We ran r2SCAN+rVV10 on a surface N atom (bonded to 2 Si, and to Si of the adsorbate; 0.2 Å below the adsorbate-free surface's top heavy atom) beside reacted SiHMe3 (split into C2H7Si (on N and Si) and CH3 (on Si)) on bare β-Si3N4(0001) (coverage 0.67 per nm²) (remark: the surface is metastable, as it has a lower form; other products may be lower) and found that its shortest bond length N-Si is 1.75 Å, its longest bond length N-Si is 1.78 Å and its bond length N-Si (to the adsorbate) is 1.72 Å.